compound	symmetry	functional	occupation n_4d per Zr atom	occupied Zr 4d band center relative to the Fermi level [eV]	occupation n_3d per Co atom	occupied Co 3d band center relative to the Fermi level [eV]	occupation n_5s per In atom	occupied In 5s band center relative to the Fermi level [eV]
Zr3CoIn	C2/m	r²SCAN	3.1	-1.70	7.8	-2.26	1.1	-5.88